When a Si–H defect pair (Si(B)–H(i)) in h-BN (at the measured lattice, charge +1, spin 1/2, about Cs symmetry, nucleus: B with 3 N at 1.42 to 1.47 Å, 2.65 Å from the atom with the most spin, mean of 2 alike) is calculated with PBEsol on HSE06 geometries (remark: this charge is never the stable one), the a_iso(¹¹B) is -0.76 MHz, the A_dip(¹¹B) (A∥ = A_iso + 2A_dip) is 0.66 MHz, the ¹¹B quadrupolar coupling constant CQ is 3.42 MHz and the atomic spin population (Voronoi partitioning) is 0.009 electrons.